First-principles data

1. monoclinic HfO2 in P21/c, Ba on Hf's site next to N on O's site, charge +2, spin 1/2, on the O site with 3 Hf at a mean 2.08 Å, about C1 symmetry, nucleus: Ba with 9 O at 2.32 to 3.16 Å and 1 N at 2.85 Å, part of the defect, 2.85 Å from the atom with the most spin: HSE06 (remark: the isotropic part lacks core polarization) isotropic ¹³⁷Ba hyperfine coupling a 15.5 MHz, anisotropic ¹³⁷Ba hyperfine parameter b (A∥ = a + 2b) 2.30 MHz